DFT results

r2SCAN+rVV10 predicts that the reaction Ti(NMe2)4 → Ti(NMe2)3* + NMe2* (dissociative adsorption) on clean copper (110) surface (1.08 nm² slab cell) (remark: a structure isn't fully relaxed; crowded by its periodic images) has a TS bond length of the Ti–N bond that is cleaved of 2.80 angstrom and a lower bound on the imaginary mode frequency at the first-order saddle point of 141 1/cm.
r2SCAN+rVV10 predicts that the reaction Ti(NMe2)4 → Ti(NMe2)3* + NMe2* (dissociative adsorption) on clean niobium (110) surface (1.23 nm² slab cell) (remark: its electronic state is in doubt) has a TS bond length of the Ti–N bond that is cleaved of 2.84 angstrom and a lower bound on the imaginary mode frequency at the first-order saddle point of 71 1/cm.